formula, space group, functional, density of states within about 0.2 eV of the Fermi level [states/eV per atom], spin polarisation near the Fermi level [%], largest spin moment on one atom [μB]
ZrCrAl6, P4/mmm, r2SCAN meta-GGA, 0.322, -25.10, 2.912